Calculated properties

Task: estimate the r2SCAN+U+rVV10 result for CdFeI4 (I-4).
Answer: formation energy -0.53 eV per atom

Q: What does r²SCAN give for HoCo2B2 (I4/mmm)?
A: The shear modulus is 118 GPa, the Young modulus is 284 GPa, the Poisson's ratio is 0.20, the theoretical density is 8.79 g cm⁻³, the bulk modulus is 151 GPa and the universal elastic anisotropy index is 0.39.

Task: estimate the r2SCAN+rVV10 result for C17H18O4 (Cc).
Answer: me* 2.80 m_0

Q: What does r²SCAN give for La2Au6Ge3 (P-62m)?
A: The DOS at EF with SOC is 0.43 per eV per atom.

Task: estimate the r²SCAN result for Y2AsO (Pmmn).
Answer: elastic tensor component C44 36.8 GPa, elastic tensor component C55 39.0 GPa and elastic tensor component C66 84.0 GPa

Q: What does r²SCAN give for Mg2ScUN4 (P2/m)?
A: The energy above the ground-state hull is 31 meV per atom, the cohesion energy is 5.52 eV per atom, the theoretical density is 6.68 g cm⁻³ and the ΔEf with SOC is -1.536 eV per atom.

Q: What does r²SCAN give for Pd8ZnSb2 (C2/m)?
A: The formation energy is -0.39 eV per atom.

Q: What does r²SCAN give for Ca8AsP5 (I-4) (remark: metallic, and in good metals electrons carry most of the heat)?
A: The bulk-to-shear modulus ratio is 1.90, the longitudinal sound velocity is 5.70 km s⁻¹, the transverse sound velocity is 3.17 km s⁻¹, the mean sound velocity vm is 3.53 km s⁻¹, the Debye characteristic temperature is 365 K and the minimum lattice contribution to the thermal conductivity is 0.81 W/(m K).

Q: What does r2SCAN+rVV10 give for TlSrTaS4 (P21/m)?
A: The electron m* (∥ b) is 0.63 m_0, the me* (18° from [10−1]) is 1.0 m_0 and the me* (5° from [101]) is 4.9 m_0.

Task: estimate the r²SCAN result for Ta4AlC2 (Cmcm).
Answer: perceptual lightness L* 77, a* 0.00, b* (CIELAB color) 4 and CIELAB chroma C* 4

Task: estimate the r²SCAN result for Pd3CuGa (Cmcm).
Answer: ε2 at 0.5 eV excluding the intraband (Drude) term 62, ε2 at 0.75 eV excluding the intraband (Drude) term 45, ε2 at 1 eV excluding the intraband (Drude) term 34, ε2 at 1.25 eV excluding the intraband (Drude) term 25, ε2 at 1.5 eV excluding the intraband (Drude) term 18 and ε2 at 2 eV excluding the intraband (Drude) term 14

Task: estimate the r²SCAN result for La2IrS5 (Pbam).
Answer: plasma frequency ωp 1.63 eV, rms band velocity at the Fermi level 2.35 ×10⁵ m/s, ρλ 46.7 ×10⁻¹⁶ Ω m², lowest Drude plasma frequency 1.27 eV, max. plasma freq. 2.14 eV and resistivity–mean free path product along the best axis 30.4 ×10⁻¹⁶ Ω m²